First-principles data

crystal  case  method  remark  passivation reaction energy (negative if exothermic) exchanging atoms with N2 molecules and Si (Fermi level at mid-gap of Si) [eV]
Si dangling bond (backed by three Si) with N in place of the Si near the interface of nitrided SiO2 on Si(001)  1.4 Å deep in Si, measured from interface 1  r2SCAN meta-GGA  one site in one model; not checked against measurements  -0.87
Si4O5N2/Si(001) interface  Si dangling bond (backed by three Si, a model of the Pb1 centre) with N in place of the Si near the interface, 1.1 Å deep in Si, measured from interface 2  HISS  one site in one model; not checked against measurements  -1.56